Computed values

When a pair made of a substitutional bismuth atom and nickel at an interstitial site in Si (spin-polarized, total moment 0 μB at charge state +1 and 1 μB at charge state 0) is calculated with HISS (remark: the pair isn't bound at some charges; depends on the cell's size; such values missed their lab check), the vertical emission energy if radiative (electron capture at charge +1) is 0.05 eV, the vertical photoionization energy (electron release from charge 0) is 0.09 eV, the vertical emission energy if radiative (hole capture at charge 0) is 1.33 eV and the vertical photoionization energy (hole release from charge +1) is 1.37 eV.

When an oxygen monovacancy in α-BeO (spin-polarized, total moment 1 μB at charge state +1 and 0 μB at charge state 0) is calculated with DFT-HSE06 (remark: such energies were too low in their lab check), the vertical emission energy if radiative (electron capture at charge +1) is 3.63 eV, the vertical photoionization energy (electron release from charge 0) is 7.36 eV, the vertical emission energy if radiative (hole capture at charge 0) is 2.20 eV and the vertical photoionization energy (hole release from charge +1) is 5.93 eV.

We ran DD-r2SCAN on a pair made of lithium at the gallium position and zinc at the gallium position in GaN (spin-polarized, total moment 2 μB at charge state +1 and 1 μB at charge state 0) (remark: such values missed their lab check) and found that its vertical emission energy if radiative (electron capture at charge +1) is 1.82 eV and its vertical photoionization energy (hole release from charge +1) is 1.87 eV.

When titanium at the boron position in c-BN (spin-polarized, total moment 0 μB at charge state +1 and 1 μB at charge state 0) is calculated with DD-r2SCAN (remark: such values missed their lab check), the vertical emission energy if radiative (electron capture at charge +1) is 2.54 eV, the vertical photoionization energy (electron release from charge 0) is 3.64 eV, the vertical emission energy if radiative (hole capture at charge 0) is 3.04 eV and the vertical photoionization energy (hole release from charge +1) is 4.14 eV.

When a pair made of a carbon antisite on the silicon site and a silicon monovacancy in 4H-SiC (h and k Si sites, moment 2 μB for q = 0 and 3 μB for q = -1, metastable structure for q = 0) is calculated with DFT-r2SCAN (remark: may be a broken-symmetry spin state; the spin is unsure; such energies were too low in their lab check), the vertical emission energy if radiative (electron capture at charge 0) is 1.48 eV, the vertical photoionization energy (electron release from charge -1) is 1.92 eV, the vertical emission energy if radiative (hole capture at charge -1) is 0.69 eV and the vertical photoionization energy (hole release from charge 0) is 1.12 eV.

When a pair made of titanium at the gallium position and an oxygen monovacancy in beta-Ga2O3 (CN(Ga site) = 6 O at 2.00 Å on average, CN(O site) = 4 Ga at 2.01 Å on average, total moment 0 μ_B in the +3 charge state and 1 μ_B in the +2 charge state) is calculated with DD-r2SCAN (remark: one charge is never the lowest (negative U); the pair isn't bound at some charges; the host also self-traps holes; such values missed their lab check), the vertical emission energy if radiative (hole capture at charge +2) is 2.20 eV and the vertical photoionization energy (hole release from charge +3) is 4.52 eV.

We ran HISS on Al on Si's site next to Ge on Si's site in alpha-quartz SiO2 in P3221 (net spin 2 μB at charge +1 and 1 μB at charge 0, in a metastable form at charge +1) (remark: the pair isn't bound at some charges; such values missed their lab check) and found that its vertical emission energy if radiative (electron capture at charge +1) is 6.80 eV and its vertical photoionization energy (hole release from charge +1) is 2.17 eV.

When a vacancy of Al in theta-Al2O3 in C2/m (on the Al site with 4 O neighbours at a mean 1.77 Å, net spin 3 μB at charge 0 and 2 μB at charge -1) is calculated with HISS (remark: the spin is unsure; such values missed their lab check), the vertical emission energy if radiative (electron capture at charge 0) is 4.36 eV, the vertical photoionization energy (electron release from charge -1) is 7.64 eV, the vertical emission energy if radiative (hole capture at charge -1) is 0.19 eV and the vertical photoionization energy (hole release from charge 0) is 3.48 eV.

When rhodium at the gallium position in GaAs (spin-polarized, total moment 1 μB at charge state +1 and 2 μB at charge state 0) is calculated with DFT-HSE06 (remark: the spin is unsure; such energies were too low in their lab check), the vertical emission energy if radiative (electron capture at charge +1) is 0.83 eV, the vertical photoionization energy (electron release from charge 0) is 1.11 eV, the vertical emission energy if radiative (hole capture at charge 0) is 0.24 eV and the vertical photoionization energy (hole release from charge +1) is 0.52 eV.

When interstitial zirconium in monoclinic ZrO2 in P21/c, #14 (spin-polarized, total moment 1 μB at charge state +1 and 0 μB at charge state 0) is calculated with DD-r2SCAN (remark: such values missed their lab check), the vertical emission energy if radiative (electron capture at charge +1) is 0.34 eV and the vertical photoionization energy (electron release from charge 0) is 1.60 eV.

When a pair made of carbon at the oxygen position and an oxygen monovacancy in baddeleyite-type HfO2 (4-fold Hf-coordinated O site (mean distance 2.20 Å) and 3-fold Hf-coordinated O site (mean distance 2.08 Å), total magnetic moment 0 μB for q = +2 and 1 μB for q = +1, metastable configuration for q = +1) is calculated with HISS (remark: it has rearranged away from the named sites; one charge is never the lowest (negative U); the host also self-traps holes; such values missed their lab check), the vertical emission energy if radiative (hole capture at charge +1) is 3.61 eV and the vertical photoionization energy (hole release from charge +2) is 6.37 eV.

We ran DFT-r2SCAN on sulfur at the oxygen position in HfZrO4 in Pc, #7 (O site, 2 Hf + 1 Zr neighbours at a mean 2.11 Å, net moment 1 μB at charge +3 and 0 μB at charge +2, metastable form at charge +2) (remark: one charge is never the lowest (negative U); such energies were too low in their lab check) and found that its vertical emission energy if radiative (electron capture at charge +3) is 2.84 eV.

We ran DFT-HSE06 on rhodium at the titanium position in rutile TiO2 in P42/mnm, #136 (spin-polarized, total moment 3 μB at charge state +2 and 2 μB at charge state +1) (remark: depends on the cell's size; such energies were too low in their lab check) and found that its vertical emission energy if radiative (electron capture at charge +2) is 2.17 eV.

We ran DD-r2SCAN on a pair made of nitrogen at the oxygen position and hydrogen at an interstitial site in bixbyite In2O3 in Ia-3, #206 (net spin moment: 1 μB for charge +3, 0 μB for charge +2, metastable defect configuration for charge +3) (remark: it has rearranged away from the named sites; one charge is never the lowest (negative U); the pair isn't bound at some charges; such values missed their lab check) and found that its vertical emission energy if radiative (electron capture at charge +3) is 0.99 eV.

We ran HISS on yttrium at the tin position in cassiterite (SnO2) (spin-polarized, total moment 2 μB at charge state +1 and 1 μB at charge state 0) (remark: such values missed their lab check) and found that its vertical emission energy if radiative (electron capture at charge +1) is 1.62 eV and its vertical photoionization energy (hole release from charge +1) is 2.43 eV.

When zinc at the yttrium position in bixbyite Y2O3 (Y site surrounded by 6 O atoms averaging 2.28 Å away, m_tot(q = -2) = 1 μB, m_tot(q = -3) = 0 μB) is calculated with DD-r2SCAN (remark: it has rearranged away from the named sites; one charge is never the lowest (negative U); the host also self-traps holes; such values missed their lab check), the vertical emission energy if radiative (hole capture at charge -3) is 4.46 eV.

We ran DD-r2SCAN on boron at an interstitial site in cubic diamond (C) (net spin moment: 0 μB for charge -1, 1 μB for charge -2, metastable defect configuration for charge -1) (remark: the same atoms are lower as another defect; such values missed their lab check) and found that its vertical emission energy if radiative (electron capture at charge -1) is 0.29 eV, its vertical photoionization energy (electron release from charge -2) is 0.86 eV, its vertical emission energy if radiative (hole capture at charge -2) is 4.73 eV and its vertical photoionization energy (hole release from charge -1) is 5.30 eV.

We ran DFT-HSE06 on a vacancy of In next to interstitial H in InGaZnO4 in P2/m (with its cations ordered, on the In site with 6 O neighbours at a mean 2.19 Å, net spin 1 μB at charge -1 and 0 μB at charge -2) (remark: such energies were too low in their lab check) and found that its vertical emission energy if radiative (electron capture at charge -1) is 0.54 eV and its vertical photoionization energy (hole release from charge -1) is 2.48 eV.

We ran DD-r2SCAN on cobalt at the lanthanum position in hexagonal La2O3 (spin-polarized, total moment 5 μB at charge state +3 and 6 μB at charge state +2) (remark: the same atoms are lower as another defect; may be a broken-symmetry spin state; the spin is unsure; such values missed their lab check) and found that its vertical emission energy if radiative (electron capture at charge +3) is 3.79 eV.

We ran DFT-HSE06 on a gallium monovacancy in GaSb (spin-polarized, total moment 2 μB at charge state -1 and 1 μB at charge state -2) (remark: the spin is unsure; such energies were too low in their lab check) and found that its vertical emission energy if radiative (electron capture at charge -1) is 0.39 eV, its vertical photoionization energy (electron release from charge -2) is 0.52 eV, its vertical emission energy if radiative (hole capture at charge -2) is 0.24 eV and its vertical photoionization energy (hole release from charge -1) is 0.38 eV.

We ran DFT-HSE06 on iridium at the germanium position in rutile GeO2 (spin-polarized, total moment 2 μB at charge state +1 and 1 μB at charge state 0) (remark: such energies were too low in their lab check) and found that its vertical emission energy if radiative (electron capture at charge +1) is 1.60 eV, its vertical photoionization energy (electron release from charge 0) is 3.05 eV, its vertical emission energy if radiative (hole capture at charge 0) is 0.72 eV and its vertical photoionization energy (hole release from charge +1) is 2.18 eV.

We ran DD-r2SCAN on Al on Si's site next to C on Si's site in β-Si3N4 in P63/m (net spin 1 μB at charge 0 and 0 μB at charge -1, in a metastable form at charge -1) (remark: such values missed their lab check) and found that its vertical emission energy if radiative (electron capture at charge 0) is 3.63 eV, its vertical photoionization energy (electron release from charge -1) is 5.59 eV, its vertical emission energy if radiative (hole capture at charge -1) is 1.36 eV and its vertical photoionization energy (hole release from charge 0) is 3.33 eV.

We ran DFT-r2SCAN on a pair made of titanium at the aluminum position and hydrogen at an interstitial site in AlN (net spin moment: 0 μB for charge +2, 1 μB for charge +1, metastable defect configuration for charge +2) (remark: one charge is never the lowest (negative U); the pair isn't bound at some charges; such energies were too low in their lab check) and found that its vertical emission energy if radiative (electron capture at charge +2) is 1.84 eV, its vertical photoionization energy (electron release from charge +1) is 3.52 eV, its vertical emission energy if radiative (hole capture at charge +1) is 1.39 eV and its vertical photoionization energy (hole release from charge +2) is 3.07 eV.